According to r²SCAN, an O atom (bonded to 3 In and 1 Ga; 3.31 Å from the defect) at an O vacancy holding two H (charge 0; as two H on metals; the missing O was bonded to 1 In and 2 Zn; nearest metals Zn at 2.0 Å, In at 2.0 Å, Zn at 2.3 Å, In at 3.2 Å and Ga at 3.5 Å) in In-Ga-Zn oxide (amorphous, 3:1:2 metal atomic ratio) (remark: such values missed their lab check; a learned potential made the glass) has a quadrupole coupling C_Q of ¹⁷O of -1.29 MHz and a field-gradient asymmetry η of 0.24.